Computed values

Rh(C2H4)(PF3)2* dissociation into Rh(PF3)2* and C2H4* on the Al/Rh-terminated RhAl(110) surface
functional: harmonic transition-state theory on r²SCAN+rVV10//rev-vdW-DF2
remark: the same calculation in rev-vdW-DF2 missed its lab check on barriers; no saddle was found on the path
200 °C forward rate constant, log10(k/s⁻¹): 11.9
300 °C forward rate constant, log10(k/s⁻¹): 12.5
400 °C forward rate constant, log10(k/s⁻¹): 13.0
log10 of the reverse rate coefficient in s⁻¹ per surface site at 300 °C, for unit coverages of the reacting species: 6.9

the reaction SiHBr* → SiH* + Br* on Si-terminated TaSi2(10-12)
functional: harmonic transition-state theory on RPBE//rev-vdW-DF2
remark: the surface itself rearranges
200 °C forward rate constant, log10(k/s⁻¹): 6.2
300 °C forward rate constant, log10(k/s⁻¹): 7.4
400 °C forward rate constant, log10(k/s⁻¹): 8.2

the reaction NH* → H* + N* on Al-terminated Al3Ta(110)
functional: harmonic transition-state theory on optB88-vdW//rev-vdW-DF2
remark: the same calculation in rev-vdW-DF2 missed its lab check on barriers
200 °C forward rate constant, log10(k/s⁻¹): -3.0
300 °C forward rate constant, log10(k/s⁻¹): -0.1
400 °C forward rate constant, log10(k/s⁻¹): 1.9
log10 of the reverse rate coefficient in s⁻¹ per surface site at 300 °C, for unit coverages of the reacting species: 6.6

CCHCHCH(C)O* fragmentation step giving CHCHC* + CCHO* on an Ir(211) slab
functional: harmonic transition-state theory on rev-vdW-DF2
remark: this method missed its lab check on barriers
200 °C forward rate constant, log10(k/s⁻¹): 6.6
300 °C forward rate constant, log10(k/s⁻¹): 7.8
400 °C forward rate constant, log10(k/s⁻¹): 8.7
log10 of the reverse rate coefficient in s⁻¹ per surface site at 300 °C, for unit coverages of the reacting species: 0.8

the reaction CHNH* → CH* + NH* on Al-terminated Al3Ti(110)
functional: harmonic transition-state theory on RPBE//rev-vdW-DF2
200 °C forward rate constant, log10(k/s⁻¹): 7.2
300 °C forward rate constant, log10(k/s⁻¹): 8.3
400 °C forward rate constant, log10(k/s⁻¹): 9.0
log10 of the reverse rate coefficient in s⁻¹ per surface site at 300 °C, for unit coverages of the reacting species: -1.2

reaction Ru(dmpd)* + O* → Ru* + CH3C(CH2)CHC(CH2)(CH3)O* on Ru(10-15), dmpd: 2,4-dimethylpentadienyl
functional: harmonic transition-state theory on optB88-vdW//rev-vdW-DF2
remark: the same calculation in rev-vdW-DF2 missed its lab check on barriers; a much lower path may exist; an earlier saddle may be higher
log10 of the forward reaction rate per site in s⁻¹ at unit coverages and 200 °C: -10.7
log10 of the forward reaction rate per site in s⁻¹ at unit coverages and 300 °C: -6.6
log10 of the forward reaction rate per site in s⁻¹ at unit coverages and 400 °C: -3.8
log10 of the reverse rate coefficient in s⁻¹ per surface site at 300 °C, for unit coverages of the reacting species: 7.8

the reaction cyclo[C(CH2CH3)(SiCl)CHCHCHCH]* → cyclo[C(CH2CH3)(Si)CHCHCHCH]* + Cl* on Ni/Si-terminated NiSi(111)
functional: harmonic transition-state theory on optB88-vdW//rev-vdW-DF2
remark: the same calculation in rev-vdW-DF2 missed its lab check on barriers; the surface itself rearranges; the barrier may be too low, as DFT didn't follow the whole path
200 °C forward rate constant, log10(k/s⁻¹): 6.5
300 °C forward rate constant, log10(k/s⁻¹): 7.5
400 °C forward rate constant, log10(k/s⁻¹): 8.3
log10 of the reverse rate coefficient in s⁻¹ per surface site at 300 °C, for unit coverages of the reacting species: 3.7

surface reaction Al(N(CH3)2)(acac)(ads) → Al(acac)(ads) + N(CH3)2(ads) on the Al/Sc termination of Al3Sc(111), acac: acetylacetonate
functional: harmonic transition-state theory on rev-vdW-DF2
remark: this method missed its lab check on barriers
200 °C forward rate constant, log10(k/s⁻¹): 2.1
300 °C forward rate constant, log10(k/s⁻¹): 4.0
400 °C forward rate constant, log10(k/s⁻¹): 5.3
log10 of the reverse rate coefficient in s⁻¹ per surface site at 300 °C, for unit coverages of the reacting species: 8.0

the reaction SiIOC(CH3)(CHC(CH3)(O))* → SiOC(CH3)(CHC(CH3)(O))* + I* on Si-terminated PtSi(011) (axes b < a < c)
functional: harmonic transition-state theory on rev-vdW-DF2
remark: this method missed its lab check on barriers
200 °C forward rate constant, log10(k/s⁻¹): 9.5
300 °C forward rate constant, log10(k/s⁻¹): 10.0
400 °C forward rate constant, log10(k/s⁻¹): 10.4
log10 of the reverse rate coefficient in s⁻¹ per surface site at 300 °C, for unit coverages of the reacting species: 9.3

reaction of adsorbed cyclo[C(CH2CH2)CHCHCHCH] with adsorbed O to adsorbed cyclo[C(CHCH2)CHCHCHCH] and OH on Mo(110)
functional: harmonic transition-state theory on r²SCAN+rVV10//rev-vdW-DF2
remark: the same calculation in rev-vdW-DF2 missed its lab check on barriers
log10 of the forward reaction rate per site in s⁻¹ at unit coverages and 200 °C: 2.7
log10 of the forward reaction rate per site in s⁻¹ at unit coverages and 300 °C: 4.6
log10 of the forward reaction rate per site in s⁻¹ at unit coverages and 400 °C: 5.9
log10 of the reverse rate coefficient in s⁻¹ per surface site at 300 °C, for unit coverages of the reacting species: 5.9

Rh(PF3)2* fragmentation step giving Rh(PF3)* + PF3* on an Rh(211) slab
functional: harmonic transition-state theory on RPBE//rev-vdW-DF2
remark: the saddle is mainly another motion than the bond's breaking
200 °C forward rate constant, log10(k/s⁻¹): 11.3
300 °C forward rate constant, log10(k/s⁻¹): 11.5
400 °C forward rate constant, log10(k/s⁻¹): 11.6
log10 of the reverse rate coefficient in s⁻¹ per surface site at 300 °C, for unit coverages of the reacting species: 8.1

surface reaction MoOBr(a) → MoBr(a) + O(a) on the Si termination of tetragonal MoSi2(112) in the presence of 12.1 preadsorbed O atoms per nm², 1.24 nm² cell
functional: harmonic transition-state theory on rev-vdW-DF2
remark: this method missed its lab check on clean surfaces' barriers; the surface itself rearranges; the layer rearranges into a higher form than its reference, and a lower one may exist; the layer has a lower arrangement that the search missed; the barrier may be too high, as the path starts above the reactants' lowest state; may include a further rebuilding of the surface; may be too fast, as any rise to the separated fragments isn't counted
200 °C forward rate constant, log10(k/s⁻¹): -12.3
300 °C forward rate constant, log10(k/s⁻¹): -7.9
400 °C forward rate constant, log10(k/s⁻¹): -4.8

HCOOH* fragmentation step giving HCO* + OH* on an Ni(111) slab
functional: harmonic transition-state theory on RPBE//rev-vdW-DF2
200 °C forward rate constant, log10(k/s⁻¹): 0.8
300 °C forward rate constant, log10(k/s⁻¹): 2.7
400 °C forward rate constant, log10(k/s⁻¹): 4.1
log10 of the reverse rate coefficient in s⁻¹ per surface site at 300 °C, for unit coverages of the reacting species: 5.1
log10 of the reactive uptake coefficient per gas-surface collision at T = 300 °C: -13.4

elementary step MoF3* → MoF2* + F* on β-Mo2N(001) (Mo/N termination)
functional: harmonic transition-state theory on RPBE//rev-vdW-DF2
200 °C forward rate constant, log10(k/s⁻¹): 7.0
300 °C forward rate constant, log10(k/s⁻¹): 8.0
400 °C forward rate constant, log10(k/s⁻¹): 8.7
log10 of the reverse rate coefficient in s⁻¹ per surface site at 300 °C, for unit coverages of the reacting species: 7.8

dissociation of adsorbed SiClF3 into SiF3* and Cl* on Si-terminated Mo5Si3(110)
functional: harmonic transition-state theory on RPBE//rev-vdW-DF2
remark: the reactant is unbound in this method, so this means little
200 °C forward rate constant, log10(k/s⁻¹): 3.4
300 °C forward rate constant, log10(k/s⁻¹): 4.8
400 °C forward rate constant, log10(k/s⁻¹): 5.9

chlorine loss from adsorbed SiCl2I2 (SiCl2I2* → SiClI2* + Cl*) on the Si/Ti-terminated C54-TiSi2(131) slab with bulk axes a < b < c
functional: harmonic transition-state theory on RPBE//rev-vdW-DF2
remark: an adsorbate has partly split; it probably has a faster way to split
200 °C forward rate constant, log10(k/s⁻¹): 12.5
300 °C forward rate constant, log10(k/s⁻¹): 12.6
400 °C forward rate constant, log10(k/s⁻¹): 12.6

reaction Ti(N(CH3)2)(NH3)* → Ti(N(CH3)2)* + NH3* on N/Ti-terminated TiN(100)
functional: harmonic transition-state theory on RPBE//rev-vdW-DF2
200 °C forward rate constant, log10(k/s⁻¹): 7.3
300 °C forward rate constant, log10(k/s⁻¹): 8.3
400 °C forward rate constant, log10(k/s⁻¹): 9.0
log10 of the reverse rate coefficient in s⁻¹ per surface site at 300 °C, for unit coverages of the reacting species: 12.2

the reaction CHCHCHCC* → CHCHCH* + C2* on Si-terminated CoSi2(111) precovered with 16.1 Si per nm², 1.12 nm² cell
functional: harmonic transition-state theory on rev-vdW-DF2
remark: this method missed its lab check on clean surfaces' barriers; the surface itself rearranges
200 °C forward rate constant, log10(k/s⁻¹): -3.1
300 °C forward rate constant, log10(k/s⁻¹): -0.2
400 °C forward rate constant, log10(k/s⁻¹): 1.8

Al(C2H5)2Cl* dissociation into Al(C2H5)Cl* and C2H5* on the Al/Ir-terminated IrAl(110) surface
functional: harmonic transition-state theory on rev-vdW-DF2
remark: this method missed its lab check on barriers
200 °C forward rate constant, log10(k/s⁻¹): 11.9
300 °C forward rate constant, log10(k/s⁻¹): 12.0
400 °C forward rate constant, log10(k/s⁻¹): 12.1
log10 of the reverse rate coefficient in s⁻¹ per surface site at 300 °C, for unit coverages of the reacting species: 8.4
log10 of the reactive uptake coefficient per gas-surface collision at T = 300 °C: 0.0

the reaction CH3C(CH3)C(CH3)CH3* → CH3C(CH2)C(CH3)CH3* + H* on Al-terminated RuAl(100)
functional: harmonic transition-state theory on RPBE//rev-vdW-DF2
remark: the reactant is unbound in this method, so this means little
200 °C forward rate constant, log10(k/s⁻¹): 3.5
300 °C forward rate constant, log10(k/s⁻¹): 5.1
400 °C forward rate constant, log10(k/s⁻¹): 6.3

reaction Cu(hfac)2* + H* → Cu(hfac)* + Hhfac* on Al-terminated θ-CuAl2(001), Hhfac: hexafluoroacetylacetone (enol), hfac: hexafluoroacetylacetonate
functional: harmonic transition-state theory on r²SCAN+rVV10//rev-vdW-DF2
remark: the same calculation in rev-vdW-DF2 missed its lab check on barriers
log10 of the forward reaction rate per site in s⁻¹ at unit coverages and 200 °C: 0.6
log10 of the forward reaction rate per site in s⁻¹ at unit coverages and 300 °C: 2.7
log10 of the forward reaction rate per site in s⁻¹ at unit coverages and 400 °C: 4.2
log10 of the reverse rate coefficient in s⁻¹ per surface site at 300 °C, for unit coverages of the reacting species: 0.0

SiH2I(ads) → SiH2(ads) + I(ads) on the Cu(111) surface
functional: harmonic transition-state theory on RPBE//rev-vdW-DF2
200 °C forward rate constant, log10(k/s⁻¹): 12.5
300 °C forward rate constant, log10(k/s⁻¹): 12.5
400 °C forward rate constant, log10(k/s⁻¹): 12.5
log10 of the reverse rate coefficient in s⁻¹ per surface site at 300 °C, for unit coverages of the reacting species: 12.0

RhCl(PF3)2* dissociation to Rh(PF3)2* + Cl* on Si-terminated RhSi(011), a MnP-type structure indexed with b < a < c
functional: harmonic transition-state theory on rev-vdW-DF2
remark: this method missed its lab check on barriers; the barrier may be too low, as DFT didn't follow the whole path; it probably has a faster way to split
200 °C forward rate constant, log10(k/s⁻¹): 7.0
300 °C forward rate constant, log10(k/s⁻¹): 8.0
400 °C forward rate constant, log10(k/s⁻¹): 8.7
log10 of the reverse rate coefficient in s⁻¹ per surface site at 300 °C, for unit coverages of the reacting species: 3.1
log10 of the reactive uptake coefficient per gas-surface collision at T = 300 °C: 0.0

dissociation of adsorbed SiI2CH2CHCH2 into SiICH2CHCH2* and I* on Si-terminated NiSi2(111)
functional: harmonic transition-state theory on optB88-vdW//rev-vdW-DF2
remark: the same calculation in rev-vdW-DF2 missed its lab check on barriers
200 °C forward rate constant, log10(k/s⁻¹): 7.3
300 °C forward rate constant, log10(k/s⁻¹): 8.2
400 °C forward rate constant, log10(k/s⁻¹): 8.9
log10 of the reverse rate coefficient in s⁻¹ per surface site at 300 °C, for unit coverages of the reacting species: 5.6

the reaction Ta((CH3)3CNH2)(NH2)* → Ta(NH2)* + (CH3)3CNH2* on N-terminated ε-TaN(10-11)
functional: harmonic transition-state theory on RPBE//rev-vdW-DF2
200 °C forward rate constant, log10(k/s⁻¹): 1.1
300 °C forward rate constant, log10(k/s⁻¹): 3.2
400 °C forward rate constant, log10(k/s⁻¹): 4.7
log10 of the reverse rate coefficient in s⁻¹ per surface site at 300 °C, for unit coverages of the reacting species: 3.2

dissociation of adsorbed SiClI3 into SiI3* and Cl* on Si-terminated NbSi2(10-12)
functional: harmonic transition-state theory on optB88-vdW//rev-vdW-DF2
remark: the same calculation in rev-vdW-DF2 missed its lab check on barriers; the path may rise further; only an estimate, as no saddle converged
200 °C forward rate constant, log10(k/s⁻¹): 10.8
300 °C forward rate constant, log10(k/s⁻¹): 11.1
400 °C forward rate constant, log10(k/s⁻¹): 11.3
log10 of the reverse rate coefficient in s⁻¹ per surface site at 300 °C, for unit coverages of the reacting species: -0.8
log10 of the reactive uptake coefficient per gas-surface collision at T = 300 °C: 0.0

reaction Al(C2H5)3* → Al(C2H5)2* + C2H5* on Al/Ni-terminated NiAl(110) precovered with 1.8 (Cp) per nm², 1.64 nm² cell
functional: harmonic transition-state theory on r²SCAN+rVV10//rev-vdW-DF2
remark: the same calculation in rev-vdW-DF2 missed its lab check on clean surfaces' barriers; only an estimate, as no saddle converged; may be too fast, as any rise to the separated fragments isn't counted
200 °C forward rate constant, log10(k/s⁻¹): 8.6
300 °C forward rate constant, log10(k/s⁻¹): 9.3
400 °C forward rate constant, log10(k/s⁻¹): 9.7
log10 of the reactive sticking coefficient at 300 °C, neglecting site blocking by the layer: 0.0

surface reaction CNH2_ads → NH2_ads + C_ads on Si-terminated WSi2(112) in the tetragonal phase
functional: harmonic transition-state theory on optB88-vdW//rev-vdW-DF2
remark: the same calculation in rev-vdW-DF2 missed its lab check on barriers; the surface itself rearranges
200 °C forward rate constant, log10(k/s⁻¹): 3.4
300 °C forward rate constant, log10(k/s⁻¹): 5.0
400 °C forward rate constant, log10(k/s⁻¹): 6.1
log10 of the reverse rate coefficient in s⁻¹ per surface site at 300 °C, for unit coverages of the reacting species: -1.0